ordered Hf₀.₅Zr₀.₅O₂ (Pc, no. 7), N-Sc pair (NO–ScHf), polar orthorhombic phase, Hf and Zr in alternate (001) planes, charge +3, spin 1/2, on the O site with 2 Hf and 1 Zr at a mean 2.11 Å, about C1 symmetry, nucleus: Sc with 6 O at 1.96 to 2.25 Å and 1 N at 2.29 Å, part of the defect, 2.29 Å from the atom with the most spin by DFT-HSE06 (remark: not checked against measurements) -> CQ(⁴⁵Sc) -31.7 MHz, EFG asymmetry (Vxx − Vyy)/Vzz 0.49
m-HfO₂, Sc-Sc pair (ScHf–ScHf), charge -1, spin 1/2, about C1 symmetry, nucleus: Sc with 7 O at 2.06 to 2.33 Å, part of the defect, 2.17 Å from the atom with the most spin by r2SCAN on HSE06 geometries (remark: not checked against measurements; this charge is never the stable one) -> CQ(⁴⁵Sc) -10.5 MHz